Relaxed structures from a DFT study of TiF4 adsorbed on Si-terminated C54-TiSi2(111) precovered with 10.3 Cl per nm²

They can include metastable forms and reference structures, such as a clean host or a free molecule. Learned potentials proposed many of the starting structures, and made any amorphous part.

A slab (Cl14F4Si48Ti25), relaxed in rev-vdW-DF2 with the first 30 atoms held:
91
Lattice="11.8869 0 0 -3.2621 11.4608 0 0 0 27.5" pbc="T T F"
Si 0.07 2.651 6
Si 6.014 2.651 6
Si 2.945 6.471 6
Si 8.889 6.471 6
Si -0.123 10.292 6
Si 5.82 10.292 6
Si 3.042 1.896 6.934
Si 8.986 1.896 6.934
Si -0.026 5.716 6.934
Si 5.917 5.716 6.934
Si 2.849 9.536 6.934
Si 8.792 9.536 6.934
Ti 5.072 0.384 7.256
Ti 11.016 0.384 7.256
Ti 2.004 4.204 7.256
Ti 7.947 4.204 7.256
Ti -1.065 8.024 7.256
Ti 4.879 8.024 7.256
Ti -0.968 3.448 8.19
Ti 4.975 3.448 8.19
Ti 1.907 7.269 8.19
Ti 7.85 7.269 8.19
Ti -1.162 11.089 8.19
Ti 4.782 11.089 8.19
Si 1.062 1.936 8.512
Si 7.005 1.936 8.512
Si 3.937 5.757 8.512
Si 9.88 5.757 8.512
Si 0.868 9.577 8.512
Si 6.812 9.577 8.512
Si 9.939 1.196 9.417
Si 0.929 5.04 9.424
Si 6.888 4.98 9.421
Si -2.127 8.844 9.431
Si 3.803 8.859 9.423
Si 3.976 1.203 9.458
Si 2.88 3.491 9.669
Si 8.897 3.458 9.73
Si -0.138 7.268 9.702
Si 5.754 7.292 9.65
Si 2.71 11.133 9.706
Si 8.637 11.085 9.662
Si -0.035 2.671 10.559
Si -0.252 10.331 10.572
Si 6.021 2.689 10.739
Si 8.93 6.532 10.721
Si 5.714 10.324 10.736
Si 2.91 6.559 10.754
Ti 4.867 5.001 11.035
Ti 7.701 8.739 10.959
Ti 1.781 8.87 11.021
Ti 8.025 1.214 11.084
Ti -1.022 4.955 11.117
Ti 1.989 1.151 11.21
Si 6.806 6.373 11.755
Ti 10.877 0.357 11.886
Si 3.937 2.809 11.862
Ti 1.801 4.143 11.935
Ti 4.785 8.02 11.911
Ti -1.126 8.059 11.914
Ti 4.917 0.394 11.957
Ti 7.896 4.081 11.978
Si 0.88 6.569 12.005
Si -2.301 10.264 11.953
Si 3.721 10.33 12.14
Si 10.057 2.703 12.219
Si 0.39 2.278 13.12
Si 0.489 9.613 13.163
Cl 6.857 8.05 13.338
Cl 2.95 0.324 13.499
Si 4.311 5.341 13.499
Si 10.302 5.505 13.551
Si 7.71 1.926 13.774
Cl 3.754 7.421 14.119
Si 4.841 11.066 14.051
Cl 8.209 5.141 14.2
Cl -1.849 7.629 14.202
Cl 7.009 10.999 14.174
Cl 5.586 1.532 14.255
Cl 2.384 4.576 14.289
Cl 0.585 1.868 15.204
Cl 1.027 9.342 15.173
Cl -0.684 4.936 15.337
Cl 5.347 4.856 15.259
Cl 8.508 2.412 15.655
F -2.145 10.211 15.76
Cl 4.34 10.392 15.945
F 3.186 0.596 16.802
Ti -1.372 10.925 17.186
F 0.672 0.273 18.159
F -0.717 9.623 18.168

A slab (Cl14F4Si48Ti25), relaxed in rev-vdW-DF2 with the first 30 atoms held:
91
Lattice="11.8869 0 0 -3.2621 11.4608 0 0 0 27.5" pbc="T T F"
Si 0.07 2.651 6
Si 6.014 2.651 6
Si 2.945 6.471 6
Si 8.889 6.471 6
Si -0.123 10.292 6
Si 5.82 10.292 6
Si 3.042 1.896 6.934
Si 8.986 1.896 6.934
Si -0.026 5.716 6.934
Si 5.917 5.716 6.934
Si 2.849 9.536 6.934
Si 8.792 9.536 6.934
Ti 5.072 0.384 7.256
Ti 11.016 0.384 7.256
Ti 2.004 4.204 7.256
Ti 7.947 4.204 7.256
Ti -1.065 8.024 7.256
Ti 4.879 8.024 7.256
Ti -0.968 3.448 8.19
Ti 4.975 3.448 8.19
Ti 1.907 7.269 8.19
Ti 7.85 7.269 8.19
Ti -1.162 11.089 8.19
Ti 4.782 11.089 8.19
Si 1.062 1.936 8.512
Si 7.005 1.936 8.512
Si 3.937 5.757 8.512
Si 9.88 5.757 8.512
Si 0.868 9.577 8.512
Si 6.812 9.577 8.512
Si 9.946 1.189 9.421
Si 0.933 5.016 9.427
Si 6.892 4.984 9.428
Si -2.126 8.84 9.433
Si 3.794 8.878 9.425
Si 3.967 1.208 9.457
Si 8.902 3.444 9.725
Si 2.91 3.486 9.684
Si -0.15 7.253 9.671
Si 5.755 7.301 9.669
Si 2.699 11.139 9.686
Si 8.628 11.085 9.709
Si -0.017 2.656 10.567
Si -0.264 10.319 10.563
Si 8.921 6.502 10.718
Si 5.749 10.335 10.655
Si 6.009 2.679 10.75
Si 2.963 6.591 10.787
Ti 4.869 4.985 11.037
Ti 7.722 8.728 10.959
Ti 1.762 8.864 11.016
Ti 8.011 1.185 11.074
Ti -1.027 4.927 11.119
Ti 2.018 1.143 11.229
Si 6.792 6.369 11.775
Ti 4.89 0.387 11.939
Si 3.944 2.808 11.921
Ti 1.832 4.15 11.921
Si 0.87 6.551 11.926
Ti -1.112 8.046 11.882
Ti 4.854 8.127 11.939
Ti 10.877 0.276 12.01
Ti 7.921 4.099 11.952
Si 3.67 10.331 12.034
Si -2.31 10.194 12.113
Si 10.076 2.679 12.225
Si 0.414 2.322 13.151
Si 0.473 9.6 13.162
Cl 6.965 7.972 13.35
Si 5.588 10.785 13.345
Cl 2.979 0.315 13.516
Si 4.268 5.357 13.48
Si 7.845 1.668 13.575
Si 10.266 5.422 13.57
Cl 8.645 10.624 14.106
Cl 5.795 1.252 14.245
Cl 2.236 4.829 14.237
Cl 8.15 5.019 14.23
Cl 3.927 7.436 14.177
Cl -1.837 7.549 14.177
Cl 0.74 2.033 15.213
Cl 5.209 4.594 15.194
Cl 1.083 9.325 15.151
Cl 8.721 2.11 15.403
Cl -0.781 4.874 15.391
Cl 5.399 10.267 15.386
F 3.62 1.147 16.691
F 2.847 11.39 17.487
Ti 4.459 0.287 17.98
F 0.344 10.264 18.383
F 4.508 1.32 19.402

A slab (Cl14Si48Ti24), relaxed in rev-vdW-DF2 with the first 30 atoms held:
86
Lattice="11.8869 0 0 -3.2621 11.4608 0 0 0 27.5" pbc="T T F"
Si 0.07 2.651 6
Si 6.014 2.651 6
Si 2.945 6.471 6
Si 8.889 6.471 6
Si -0.123 10.292 6
Si 5.82 10.292 6
Si 3.042 1.896 6.934
Si 8.986 1.896 6.934
Si -0.026 5.716 6.934
Si 5.917 5.716 6.934
Si 2.849 9.536 6.934
Si 8.792 9.536 6.934
Ti 5.072 0.384 7.256
Ti 11.016 0.384 7.256
Ti 2.004 4.204 7.256
Ti 7.947 4.204 7.256
Ti -1.065 8.024 7.256
Ti 4.879 8.024 7.256
Ti -0.968 3.448 8.19
Ti 4.975 3.448 8.19
Ti 1.907 7.269 8.19
Ti 7.85 7.269 8.19
Ti -1.162 11.089 8.19
Ti 4.782 11.089 8.19
Si 1.062 1.936 8.512
Si 7.005 1.936 8.512
Si 3.937 5.757 8.512
Si 9.88 5.757 8.512
Si 0.868 9.577 8.512
Si 6.812 9.577 8.512
Si 9.939 1.196 9.416
Si 0.928 5.04 9.424
Si 6.889 4.978 9.422
Si -2.127 8.843 9.431
Si 3.803 8.858 9.424
Si 3.977 1.202 9.456
Si 5.755 7.29 9.65
Si 2.877 3.491 9.667
Si 8.899 3.458 9.732
Si -0.138 7.268 9.704
Si 2.711 11.132 9.704
Si 8.636 11.084 9.659
Si -0.036 2.67 10.563
Si -0.249 10.33 10.572
Si 6.025 2.688 10.74
Si 8.93 6.534 10.722
Si 5.714 10.322 10.733
Si 2.909 6.557 10.753
Ti 4.867 5 11.034
Ti 7.7 8.738 10.958
Ti 1.781 8.868 11.023
Ti 8.028 1.211 11.082
Ti -1.023 4.958 11.113
Ti 1.99 1.15 11.204
Si 6.806 6.37 11.754
Ti 10.876 0.356 11.884
Si 3.936 2.807 11.855
Ti 1.797 4.139 11.938
Ti 4.784 8.017 11.908
Ti -1.123 8.058 11.918
Si -2.301 10.264 11.944
Ti 4.918 0.393 11.952
Ti 7.898 4.079 11.981
Si 0.883 6.566 12.009
Si 3.721 10.328 12.138
Si 10.067 2.709 12.229
Si 0.399 2.264 13.134
Si 0.502 9.611 13.172
Cl 6.853 8.05 13.337
Cl 2.955 0.318 13.493
Si 4.315 5.34 13.499
Si 10.306 5.499 13.551
Si 7.717 1.948 13.768
Si 4.837 11.08 14.039
Cl 3.745 7.418 14.115
Cl 5.587 1.541 14.244
Cl 8.219 5.154 14.204
Cl -1.832 7.641 14.22
Cl 7.007 11 14.172
Cl 2.395 4.559 14.291
Cl 0.629 1.781 15.186
Cl 1.012 9.368 15.18
Cl -0.673 4.909 15.327
Cl 5.357 4.868 15.261
Cl 8.507 2.415 15.657
Cl 4.329 10.411 15.933
